First-principles data

crystal	symmetry	case	method	efficiency of a flat lens's zone at 2000 nm [%]
BaCdSe2	Pnma	gap: HSE06, wavelength: 2000, pitch: 900, height: 1000	Meep, on r2SCAN+rVV10 with the gap of HSE06	58.4
SrZnO₂ (strontium zinc oxide)	Pnma	gap: HSE06, wavelength: 2000, pitch: 899, height: 1600	Meep, on r2SCAN with the gap of HSE06	43.8
Au₂Ta₄O₁₁	Cc	gap: HSE06, wavelength: 2000, pitch: 900, height: 1000	Meep, on r2SCAN with the gap of HSE06	48.7